compound; space group; system; method; electron affinity [eV]
(100)-oriented Mg₂S₅Zn₃ surface; Imm2; 5.8 Å thick film; rMS-RPBEl; 2.75
Se₂Te; C2; freestanding sheet, 1-layer-thick film; r2SCAN+D3(BJ); 3.65